CuGeP₂ (space group I-42d), under biaxial strain of +2% in the (001) plane, other dimensions fixed by HSE06 (remark: without LO-TO splitting) => highest zone-center phonon frequency 353 cm⁻¹
Ca₄N₂ClI (space group R-3m) by WC (remark: doubtful: it includes the strain energy of another functional's geometry) => formation energy -1.52 eV per atom
ordered GeS₀.₅Se₀.₅ (space group I4₁/amd), pressurized to 2 GPa by PBEsol => volume 19.7 Å³ per atom
Ba₂AgCuTe₂F₂ (space group P-4m2) by PBEsol => hole mass (harmonic mean over directions) 0.469 m_e
Ga₄NP₂As (space group Cm), under biaxial strain of -1.2% in the (001) plane by HSE06 => calculated smallest direct gap 0.416 eV
rock-salt indium(III) nitride (space group Fm-3m) by PET-OMAD-S (machine-learned potential) => Poisson's ratio (Hill average) 0.257, longitudinal speed of sound in a polycrystal 5.989 km/s, transverse speed of sound in a polycrystal 3.424 km/s, elastic Debye temperature 487.1 K [experiment: InN (P63mc): Debye temperature = 660 K (298 K)]
Y2AsTe (space group R3m) by SevenNet-0 (machine-learned potential) => bulk modulus 62 GPa
CuNb₂O₆ (copper(II) niobate) (space group P-1) by MACE-MPA-0 (machine-learned potential) (remark: not the ground state) => shear modulus (Hill average) 45.40 GPa, Young's modulus (Hill average) 117.2 GPa, highest zone-centre vibration of the computed cell 813.6 cm⁻¹, Poisson's ratio (Hill average) 0.291, longitudinal speed of sound in a polycrystal 5.613 km/s, transverse speed of sound in a polycrystal 3.049 km/s
Co4Ni (space group I4/m) by PET-OMat-S (machine-learned potential) => elastic constant C44 139.2 GPa, highest zone-centre vibration of the computed cell 244.2 cm⁻¹, Poisson's ratio (Hill average) 0.263, longitudinal speed of sound in a polycrystal 5.719 km/s, transverse speed of sound in a polycrystal 3.241 km/s, elastic Debye temperature 485.0 K
Cs₂SnCl₂I₂ (space group I4/mmm), under biaxial strain of +0.8% in the (100) plane by PET-OMAD-S+D3(BJ) (machine-learned potential) => lowest optical phonon at the zone centre (negative if imaginary) 25.28 cm⁻¹
Sr₄MgO₅ (space group I4/mmm) by r²SCAN (remark: without LO-TO splitting) => highest zone-center phonon frequency 625 cm⁻¹
IrMnTe₄ (space group P2/m) by r2SCAN+SOC => calculated band gap 0.00 eV